Computed values

[PBEsol ΔSCF on r2SCAN+rVV10 geometries] bare monoclinic HfO2(-111), surface Hf atom (bonded to 6 O, and to F of the adsorbate; 1.3 Å below the adsorbate-free surface's top heavy atom; one of 2 alike) beside reacted SiF4 (split into F3Si (on Hf and O) and F (on Hf)), coverage 0.76 per nm² (remark: its lab check passed, but had no case like this; other products may be lower; less sure for a transition metal in a compound): ΔEB(Hf 4f7/2) relative to the substrate line = 0.10 eV
[HSE06 ΔSCF on r2SCAN+rVV10 geometries] α-quartz SiO2(0001) with 9.7 geminal silanols per nm², Hf atom (in C12H33HfN4; bonded to 4 N, and to O of the surface) of reacted Hf(NEtMe)4 (turned into C12H33HfN4 (with H from the slab, on O)), coverage 0.70 per nm² (remark: not checked against measurements; other products may be lower; less sure for a transition metal in a compound): hafnium 4f7/2 photoemission binding-energy shift ΔEb, referenced to Hf bound to 4 N in tetrakis(ethylmethylamino)hafnium gas = 0.51 eV
[PBEsol ΔSCF on r2SCAN+rVV10 geometries] bare α-Al2O3(0001), Hf atom (bonded to 4 I, and to 3 O of the surface) of intact adsorbed HfI4, coverage 0.73 per nm² (remark: not checked against measurements; at best metastable, as a reacted form is lower; less sure for a transition metal in a compound): Hf 4f7/2 core-level shift with respect to Hf bound to 4 I atoms in gaseous HfI₄ = -0.89 eV